Simulation summary

1. tetragonal Ni4Ir2GaSi (P-4m2, tetragonal): r2SCAN meta-GGA R(450 nm) 59 %, R(550 nm) 60 %, R(633 nm) 62 %, R(650 nm) 61 %
2. EuZrS3 (Pnma): r2SCAN meta-GGA elastic constant C44 27.4 GPa, elastic constant C55 46.3 GPa, elastic constant C66 45.6 GPa
3. orthorhombic VRuSi (Ima2, orthorhombic): r2SCAN meta-GGA Ru–Si nearest-neighbor distance 2.36 Å, V–Si nearest-neighbor distance 2.49 Å
4. monoclinic (C2H10N2)Br2 (C2/m, monoclinic): HSE06 hybrid DFT calculated bandgap 5.91 eV
5. rhombohedral La2MgAl3 (R-3m, rhombohedral): r2SCAN meta-GGA K_0 61 GPa
6. cubic K2LuIrO6 (Fm-3m, cubic): r2SCAN meta-GGA ratio of absorption cross-section to particle volume for a small sphere suspended in water at wavelengths of 400 to 700 nm 37 μm²/μm³, ratio of absorption cross-section to particle volume for a small sphere suspended in water at wavelengths of 700 to 1350 nm 7.9 μm²/μm³
7. rhombohedral Na2TlLaI6 (R3, rhombohedral): r²SCAN+rVV10 volume per atom 41.7 Å³ per atom
8. monoclinic Sr2PtAmO6 (P2_1/c, monoclinic): r2SCAN meta-GGA americium site moment 4.56 Bohr magnetons
9. monoclinic GdY3Ni4 (Pm, monoclinic): r2SCAN meta-GGA mean Bader charge on gadolinium atoms 1.26 e, mean Bader charge on yttrium atoms 1.49 e, mean Bader charge on nickel atoms -1.44 e
10. RbAgCoBr5 (C2/c): r²SCAN+U+rVV10 mean Bader charge on rubidium atoms 0.86 e, mean Bader charge on silver atoms 0.67 e, mean Bader charge on cobalt atoms 1.09 e, mean Bader charge on bromine atoms -0.52 e
11. ScAlB3 (Cmcm): r2SCAN meta-GGA resistivity–mean free path product along the worst axis 32.2 ×10⁻¹⁶ Ω m²
12. D022 NbAl3: r2SCAN meta-GGA ⟨ε_2^inter⟩ (800–2500 nm) 12
13. rhombohedral K2Na3Pb (R-3m, rhombohedral): r2SCAN meta-GGA fraction of daylight transmitted by a 10-nm-thick film 47 %, hyperbolic window width 0.01 eV, ⟨ε_2^inter⟩ (800–2500 nm) 19
14. tetragonal YGa5Al (P4/mmm, tetragonal): r2SCAN meta-GGA average atomic basin volume of yttrium from Bader analysis 15.5 Å3, average atomic basin volume of gallium from Bader analysis 22.2 Å3, average atomic basin volume of aluminum from Bader analysis 9.1 Å3
15. hexagonal LaTe (P6_3/mmc, hexagonal): r²SCAN+rVV10 formation enthalpy -1.80 eV/atom [lab value: LaTe (Fm-3m): formation enthalpy = -279.2 kJ/mol (298 K, Knudsen effusion mass spectrometry)]
16. orthorhombic Y3Cu4Zn4 (Immm, orthorhombic): r2SCAN meta-GGA R(450 nm) 49 %, R(550 nm) 72 %, R(633 nm) 78 %, R(650 nm) 78 %
17. tetragonal RaSr3Cl8 (I4/mmm, tetragonal): HSE06 hybrid DFT calculated bandgap 6.50 eV
18. tetragonal ScAsSe (I4/mmm, tetragonal): r2SCAN meta-GGA modulus of rigidity (G) 53.2 GPa, Young modulus 133 GPa, ν 0.25, volumetric mass density 5.59 g/cm³, bulk modulus 89.4 GPa, Ranganathan–Ostoja-Starzewski anisotropy index 0.55
19. tetragonal Co2RuZnN (P4/mmm, tetragonal): r2SCAN meta-GGA lightness in the CIE L*a*b* color space 79, a* (CIELAB colour) 1, b* coordinate in CIELAB colour space 11, colour coordinate C* (CIELAB) 11
20. Zr4RhGe (I422): r2SCAN meta-GGA ħω_p (intraband, unscreened) 2.84 eV, smallest eigenvalue of the unscreened plasma frequency tensor 1.92 eV, first (lowest) plasmon energy 17.17 eV, plasmonic quality factor −ε_1/ε_2 at 633 nm 0.40, total solar absorptance of an opaque surface 37 %, fraction of daylight transmitted by a 10-nm-thick film 26 %
21. trigonal Sc3HfZn8 (P3m1, trigonal): r2SCAN meta-GGA plasma energy ħω_p 3.11 eV, square root of the mean-square Fermi velocity 3.19 ×10⁵ m/s, product of resistivity and mean free path 18.0 ×10⁻¹⁶ Ω m², smallest principal plasma frequency 2.89 eV, largest principal value of ω_p 3.21 eV, ρ × λ (best axis) 17.7 ×10⁻¹⁶ Ω m²
22. K2NiCl6 (Fm-3m): r²SCAN+U+rVV10 average atomic basin volume of potassium from Bader analysis 20.0 Å3, average atomic basin volume of nickel from Bader analysis 8.2 Å3, average atomic basin volume of chlorine from Bader analysis 27.2 Å3
23. monoclinic Ag5Fe2F12 (C2/m, monoclinic): r²SCAN+U elastic constant C46 3.9 GPa
24. cubic Sc12Ni6P (Im-3, cubic): r2SCAN meta-GGA number of electrons per f.u. not assigned to any atom 1.00
25. LaSeS (P21/c): r2SCAN meta-GGA elastic constant C44 51.7 GPa, elastic constant C55 34.2 GPa, elastic constant C66 35.3 GPa, elastic constant C15 0.3 GPa, elastic constant C25 2.6 GPa, elastic constant C35 3.7 GPa
26. La3Cd2As6 (C2/m): r2SCAN meta-GGA plasma energy ħω_p 4.08 eV, square root of the mean-square Fermi velocity 12.1 ×10⁵ m/s, product of resistivity and mean free path 36.9 ×10⁻¹⁶ Ω m², smallest principal plasma frequency 0.48 eV, largest principal value of ω_p 4.99 eV, ρ × λ (best axis) 24.7 ×10⁻¹⁶ Ω m²
27. orthorhombic BaSrAs3 (Cmmm, orthorhombic): r²SCAN+rVV10 barium 5p occupation number per atom 6.0, centroid of the occupied Ba 5p PDOS (E_F = 0) -14.00 eV, arsenic 4s occupation number per atom 1.8, centroid of the occupied As 4s PDOS (E_F = 0) -10.87 eV, arsenic 4p occupation number per atom 4.0, centroid of the occupied As 4p PDOS (E_F = 0) -3.00 eV
28. orthorhombic CuTa2O6 (Pmmm, orthorhombic): r²SCAN+U volume magnetization μ_0M 0.055 T
29. orthorhombic Y3Mg4Pt4 (Immm, orthorhombic): r2SCAN meta-GGA hyperbolic window width 0.00 eV, ⟨ε_2^inter⟩ (800–2500 nm) 45
30. orthorhombic Ba2CrThTe7 (Pnma, orthorhombic): r²SCAN+rVV10 density of states at the Fermi level with spin-orbit coupling 0.10 per eV per atom
31. Y3Ag3Bi4 (I-43d): r²SCAN+rVV10 formation enthalpy -0.56 eV/atom
32. rhombohedral SnMo6Se8 (R-3, rhombohedral): r2SCAN meta-GGA centroid of the occupied Se 4p PDOS (E_F = 0) -3.33 eV